Crystal; System; Functional; Remark; log₁₀[k(25 °C)/s⁻¹] for reaction from the adsorbed complex; log₁₀[k(250 °C)/s⁻¹] for reaction from the adsorbed complex; log₁₀[k(600 °C)/s⁻¹] for reaction from the adsorbed complex
α-cristobalite SiO₂(101) surface with 4.9 single silanols/nm²; etch step (*O)3SiCl + HF(g) + H2O(g) → (*O)3SiF + HCl(g) + H2O(g) (HF replacing Cl, with H2O as the proton's relay), A_cell = 1.63 nm²; transition-state theory on rev-vdW-DF2//r2SCAN+rVV10; r2SCAN+rVV10 missed its lab check on barriers; -6.8; 1.3; 5.6